Computed values

PET-MAD-S 1.6 (machine-learned potential) run on Ga2AlPAs2 (P3m1) finished: bulk modulus = 69 GPa
DFT-PBEsol run on bcc Fe (Im-3m) finished: bulk modulus = 226 GPa; vs observed: bulk modulus = 170 GPa (α)
PET-OMat-S (machine-learned potential) run on Al4Cu3Ni (P4/mmm) finished: bulk modulus = 127 GPa
DFT (LDA) run on Al2Ga2N3P (Pmm2) finished: bulk modulus = 163 GPa
PET-OMAD-S (machine-learned potential) run on ordered GaP0.25As0.5Sb0.25 (Cm) finished: bulk modulus = 62 GPa
DFT-PBEsol run on Y6AlGaC2 (Fm-3m) finished: bulk modulus = 83 GPa
PET-OMAD-S (machine-learned potential) run on ordered AlP0.6As0.4 (I-4m2) finished: bulk modulus = 77 GPa
PET-OMat-S (machine-learned potential) run on Al3CuCo3Pt (P4mm) finished: bulk modulus = 175 GPa
DFT-PBE run on KTlI2 (P-3m1) finished: bulk modulus = 12 GPa
Stillinger-Weber (force field) run on Zn5Se2Te3 (Cm) finished: bulk modulus = 72 GPa
PET-OMat-S (machine-learned potential) run on NbRu2Al (Fm-3m) finished: bulk modulus = 224 GPa
CHGNet 0.3.0 (machine-learned potential) run on cubic perovskite RuBaO3 (Pm-3m) finished: bulk modulus = 179 GPa
SevenNet-l3i5 (machine-learned potential) run on YScAl2N4 (P2/m) finished: bulk modulus = 184 GPa
PET-MAD-S 1.6 (machine-learned potential) run on ordered Zn0.75Cd0.25S0.75Se0.25 (Amm2) finished: bulk modulus = 66 GPa
DFT-PBE run on Cd6Se5Te (P3m1) finished: bulk modulus = 42 GPa
vdW-DF-C09 run on zinc-blende SiGe (F-43m), at 4 GPa finished: bulk modulus = 96 GPa
MACE-MPA-0 (machine-learned potential) run on LiPb2O6I (Fm-3m) finished: bulk modulus = 85 GPa
MACE-MPA-0 (machine-learned potential) run on ordered CdSn0.5Ge0.5O3 (R3) finished: bulk modulus = 153 GPa
PET-OMat-S (machine-learned potential) run on VSi4C5 (P3m1) finished: bulk modulus = 203 GPa
PET-OMat-S (machine-learned potential) run on AlTa2IrCo8 (Cm) finished: bulk modulus = 185 GPa
CHGNet 0.3.0 (machine-learned potential) run on rock-salt YSb (Fm-3m), on the lattice of YBi finished: bulk modulus = 34 GPa; vs observed: unstrained YSb (Fm-3m): bulk modulus = 58 GPa
DFT-PBE run on RuMoSi (F-43m) finished: bulk modulus = 212 GPa
MACE-MPA-0 (machine-learned potential) run on CuZn4MgO6 (P3m1) finished: bulk modulus = 127 GPa
PET-OMAD-S+D3(BJ) (machine-learned potential) run on InGaBN3 (Cm) finished: bulk modulus = 202 GPa
DFT-PBEsol run on ordered GaP0.75As0.25 (Pm) finished: bulk modulus = 81 GPa
optB88-vdW run on beta-HgS finished: bulk modulus = 51 GPa; vs observed: HgS (phase not stated): bulk modulus = 68.6 GPa
DFT-PBE run on cubic SnTe finished: bulk modulus = 41 GPa; vs observed: bulk modulus = 45.7 GPa (cubic, single crystal, 80 K, from single-crystal elastic constants)
PET-OMAD-S (machine-learned potential) run on ordered Ta0.6Nb0.4C (C2/m) finished: bulk modulus = 295 GPa
PET-OMat-S (machine-learned potential) run on Sc3In2N5 (Immm) finished: bulk modulus = 179 GPa
DFT-PBEsol run on ordered TlI0.5Br0.5 (P4/mmm) finished: bulk modulus = 19 GPa
MACE-MPA-0 (machine-learned potential) run on MoHf3Si4 (Pm) finished: bulk modulus = 161 GPa
PET-OMat-S (machine-learned potential) run on Ni3Co4Fe (P-4m2) finished: bulk modulus = 182 GPa